DFT results

1. hydroxylated α-cristobalite SiO₂(101) with 4.9 single silanols per nm², reaction O-H* + Cu(hfac)2 → O-Cu(hfac)* + Hhfac (first ligand exchange), periodic surface cell, 1.63 nm²: r2SCAN+rVV10 length of the new Cu-O bond in the product 1.78 Å